Computed values

Calculations on IrSbAs (100) (space group P2<sub>1</sub>/c) (d<sub>slab</sub> = 11.6 Å) with HSEsol yield an electron affinity of 4.82 eV. Calculations on SnMgGe<sub>2</sub>O<sub>6</sub> (001) (space group C2/c) (d<sub>slab</sub> = 8.0 Å) with LDA yield an electron affinity of 4.01 eV. Calculations on IrTaO<sub>4</sub> (100) (space group C2/m) (d<sub>slab</sub> = 11.9 Å) with HSE06 yield an electron affinity of 4.74 eV. With r2SCAN, we obtain for pyrite-type lead(IV) oxide (110) (d<sub>slab</sub> = 5.7 Å) an electron affinity of 6.46 eV.